First-principles data

Task: estimate the r2SCAN result for Pt6Pd6Ca [Immm, #71].
Answer: partial DOS of Ca 3d states at EF per eV and Ca atom 0.10, partial DOS of Pd 4d states at EF per eV and Pd atom 0.99 and partial DOS of Pt 5d states at EF per eV and Pt atom 1.13

Q: What does r2SCAN give for La3Th2UN6 [C2/m]?
A: The partial DOS of La 5d states at EF per eV and La atom is 0.59, the partial DOS of La 4f states at EF per eV and La atom is 0.068, the partial DOS of Th 6d states at EF per eV and Th atom is 0.30, the partial DOS of Th 5f states at EF per eV and Th atom is 0.12, the partial DOS of U 6d states at EF per eV and U atom is 0.060 and the partial DOS of U 5f states at EF per eV and U atom is 0.94.

Task: estimate the r2SCAN result for AgBaGe2 [Cmcm, #63].
Answer: partial DOS of Ba 5d states at EF per eV and Ba atom 0.37, partial DOS of Ag 4d states at EF per eV and Ag atom 0.086, partial DOS of Ge 4s states at EF per eV and Ge atom 0.034 and partial DOS of Ge 4p states at EF per eV and Ge atom 0.43

Task: estimate the r2SCAN+rVV10 result for Pd2TeSe3 [C2/m, #12].
Answer: partial DOS of Pd 4d states at EF per eV and Pd atom 0.30, partial DOS of Te 5s states at EF per eV and Te atom 0.028, partial DOS of Te 5p states at EF per eV and Te atom 0.37 and partial DOS of Se 4p states at EF per eV and Se atom 0.41

Task: estimate the r2SCAN result for Al2Zn2Cu7 [Imm2, #44].
Answer: partial DOS of Cu 3d states at EF per eV and Cu atom 0.087, partial DOS of Zn 3d states at EF per eV and Zn atom 0.009 and partial DOS of Al 3p states at EF per eV and Al atom 0.48

Task: estimate the r2SCAN result for TiAs2 [I4/mcm, #140].
Answer: partial DOS of Ti 3d states at EF per eV and Ti atom 0.41, partial DOS of As 4s states at EF per eV and As atom 0.005 and partial DOS of As 4p states at EF per eV and As atom 0.11

Q: What does r2SCAN give for PtRh2NiSc4 [R-3m, #166]?
A: The partial DOS of Sc 3d states at EF per eV and Sc atom is 0.33, the partial DOS of Ni 3d states at EF per eV and Ni atom is 0.49, the partial DOS of Rh 4d states at EF per eV and Rh atom is 0.42 and the partial DOS of Pt 5d states at EF per eV and Pt atom is 0.20.

Task: estimate the r2SCAN result for TbPdAl [P-62m].
Answer: partial DOS of Tb 5d states at EF per eV and Tb atom 0.81, partial DOS of Pd 4d states at EF per eV and Pd atom 0.19 and partial DOS of Al 3p states at EF per eV and Al atom 0.63

Task: estimate the r2SCAN result for GaSc4TeSe2 [P2/m, #10].
Answer: partial DOS of Sc 3d states at EF per eV and Sc atom 0.67, partial DOS of Ga 4s states at EF per eV and Ga atom 0.003, partial DOS of Ga 4p states at EF per eV and Ga atom 0.35, partial DOS of Te 5s states at EF per eV and Te atom 0.003, partial DOS of Te 5p states at EF per eV and Te atom 0.066 and partial DOS of Se 4p states at EF per eV and Se atom 0.057

Q: What does r2SCAN give for Ni6CuAl3 [P21/m]?
A: The partial DOS of Ni 3d states at EF per eV and Ni atom is 0.63, the partial DOS of Cu 3d states at EF per eV and Cu atom is 0.15 and the partial DOS of Al 3p states at EF per eV and Al atom is 0.23.

Task: estimate the r2SCAN result for NiPt2 [C2/m].
Answer: partial DOS of Ni 3d states at EF per eV and Ni atom 0.62 and partial DOS of Pt 5d states at EF per eV and Pt atom 0.70

Task: estimate the r2SCAN result for Sn3Ni4MgY2 [P-4m2, #115].
Answer: partial DOS of Y 4d states at EF per eV and Y atom 0.85, partial DOS of Ni 3d states at EF per eV and Ni atom 0.62, partial DOS of Sn 5s states at EF per eV and Sn atom 0.035 and partial DOS of Sn 5p states at EF per eV and Sn atom 0.42

Task: estimate the r2SCAN result for AlPdCa [Pnma, #62].
Answer: partial DOS of Ca 3d states at EF per eV and Ca atom 0.30, partial DOS of Pd 4d states at EF per eV and Pd atom 0.16 and partial DOS of Al 3p states at EF per eV and Al atom 0.59

Q: What does r2SCAN give for α-ThSi2-type SrSi2?
A: The partial DOS of Sr 4d states at EF per eV and Sr atom is 0.20 and the partial DOS of Si 3p states at EF per eV and Si atom is 0.23.

Q: What does r2SCAN give for ZnCuPt3 [C2/c, #15]?
A: The partial DOS of Pt 5d states at EF per eV and Pt atom is 0.45, the partial DOS of Cu 3d states at EF per eV and Cu atom is 0.21 and the partial DOS of Zn 3d states at EF per eV and Zn atom is 0.009.

Task: estimate the r2SCAN+rVV10 result for Sn2BiTe3 [Immm, #71].
Answer: partial DOS of Bi 6s states at EF per eV and Bi atom 0.006, partial DOS of Bi 6p states at EF per eV and Bi atom 0.97, partial DOS of Sn 5s states at EF per eV and Sn atom 0.019, partial DOS of Sn 5p states at EF per eV and Sn atom 0.39, partial DOS of Te 5s states at EF per eV and Te atom 0.052 and partial DOS of Te 5p states at EF per eV and Te atom 0.11